Computed values

transition-state theory with Eckart tunneling on CCSD(T)//ωB97X-D3(BJ) gives the oxidative addition RhCl3(g) + Cl2(g) → RhCl5(g) (remark: the same calculation in ωB97M-V missed its lab check on rates; a ground state's spin is unsure; a large T1 diagnostic; part of the path wasn't followed, so the barrier may be higher; needs a change of spin, so may be far slower; another path, which needs no crossing of spins, may set the rate; may be far slower at low pressure; its basis overbinds saddles with such heavy atoms, so the barrier is probably too low) a log10 of the triplet-channel high-pressure limiting rate coefficient in cm³ molecule⁻¹ s⁻¹ at 100 °C of -18.7, a log10 of the triplet-channel high-pressure limiting rate coefficient in cm³ molecule⁻¹ s⁻¹ at 200 °C of -17.5, a log10 of the triplet-channel high-pressure limiting rate coefficient in cm³ molecule⁻¹ s⁻¹ at 300 °C of -16.7 and a log10 of the triplet-channel high-pressure limiting rate coefficient in cm³ molecule⁻¹ s⁻¹ at 400 °C of -16.1.
r²SCAN predicts that heavily doped GaAs (F-43m) with 3.12% substitution of Ga by Ca ([Ca] = 6.9×10²⁰ cm⁻³) (neutral dopants on a regular lattice, r2SCAN cell of the dopant-free crystal) (remark: not checked against measurements) has a calculated strain-only band gap change ΔEg on doping of -0.122 eV.
PBE0-D3(BJ)//ωB97X-D3(BJ) predicts that the gas-phase dissociative ionization e⁻ + Hf(NiPr2)(OMe)3 → Hf(OMe)3 + NiPr2⁺ (rearranged) + 2 e⁻ (remark: not checked against measurements) has a thermodynamic threshold (T = 0 K) of 8.45 eV.
PBEsol on HSE06 geometries predicts that the vacancy-silicon pair (V_N–Si_Al) in w-AlN (charge +1, spin 1/2, about Cs symmetry, nucleus: Al with 3 N at 1.88 to 1.90 Å, 3.19 Å from the atom with the most spin, mean of 2 alike) has an e²qQ/h of ²⁷Al of 10.4 MHz and a ∫(ρ↑ − ρ↓) dV over the atom's Voronoi cell of 0.112 electrons.